First-principles data

3-atom Rh cluster on hydroxylated monoclinic HfO2(-111), with 2.3 terminal OH and 2.3 bridging OH per nm² by r2SCAN+rVV10 (remark: this method missed its lab check; reactions weren't searched for, so a lower one may exist) → energy of the configuration with broken surface bonds relative to the lowest-energy intact one -0.31 eV
single Mn adatom at an A step (with a square microfacet) of Ru(0001) by transition-state theory on PBEsol (remark: the same calculation in r2SCAN+rVV10 missed its lab check on barriers) → hopping rate per path for step descent at 25 °C 6800 s⁻¹, hopping rate per path for step descent at 100 °C 360000 s⁻¹, hopping rate per path for step descent at 250 °C 3.4e+07 s⁻¹, hopping rate per path for step descent at 400 °C 4.2e+08 s⁻¹
alpha-quartz silicon dioxide [No. 154], Ag at the Si position, net spin 1 μB at charge -2 and 0 μB at charge -3, in a metastable form at charge -3 by r²SCAN (remark: an unsure charge correction) → configuration-coordinate difference ΔQ between the q = -2 and q = -3 equilibrium geometries 7.53 amu^½ Å, maximum atomic displacement between charge states -2 and -3 0.69 Å
antipolar orthorhombic (Pbca) ZrO2 with Mg on 3.12% of cation sites, compensating vacancies on 1.56% and uncompensated vacancies on 1.56% of O sites, stress-free, one quasi-random Zr31MgO62 cell by r²SCAN (remark: not checked against measurements) → ΔE relative to the polar Pca2_1 phase -5.9 meV per formula unit